Simulation summary

N replacing O near the interface of an amorphous HfO₂ layer on amorphous InGaZn₄O₇, at a depth of 2.7 Å in amorphous InGaZn₄O₇ from interface 1 | HISS (remark: one site in one model; shallow levels aren't counted; includes a wider rearrangement of the stack; a more oxidized form may be more stable; its depth differs with its charge) | stable charge with the Fermi level at the VBM of amorphous InGaZn4O7 5 e